Q: What does r²SCAN+rVV10 with HSE06 band edges give for BP(110)/TaRuSb(110)?
A: The valence offset (film less substrate) is 0.196 eV and the conduction offset (film less substrate) is 0.899 eV.

Task: estimate the r²SCAN+rVV10 with HSE06 band edges result for CsN₃(112)/TiO₂(100) [P4₂/mnm].
Answer: valence offset (film less substrate) 0.540 eV and conduction offset (film less substrate) 2.57 eV

Q: What does r²SCAN+rVV10 with HSE06 band edges give for InN(0001)A/HfS₂(0001)?
A: The valence offset (film less substrate) is -0.324 eV and the conduction offset (film less substrate) is -1.49 eV.

Task: estimate the r²SCAN+rVV10 with HSE06 band edges result for ZnCN₂(100)/RbSmO₂(10-11) (remark: 4f levels left out).
Answer: valence offset (film less substrate) 0.0621 eV and conduction offset (film less substrate) 0.0974 eV